Simulation summary

## α-cristobalite SiO₂(101) with a single-silanol density of 4.9 nm⁻², band of the antisymmetric C-H stretch of CH3 bonded to C (6 modes per cell) at the reacting site after the step O-H* + Hf(OEt)4 → O-Hf(OEt)3* + EtOH, 1.6 nm² cell
r2SCAN+rVV10 results
remark: the product may have lower forms
average length of the stretching bonds: 1.093 angstrom
bond-projected interatomic force constant in Cartesian coordinates: 29.8 eV/Å²

## β-phase Si₃N₄ (0001) surface with areal densities of 6.0 NH₂/nm² and 6.0 NH/nm², band of the Ru-C stretch of CH bonded to two C and Ru (2 modes per cell) at the reacting site after the step N-H* + RuCp2 → N-Ru(C5H5)* + CpH, 1.5 nm² cell
HSE06-D3(BJ) results
remark: the product may have lower forms
average length of the stretching bonds: 2.110 angstrom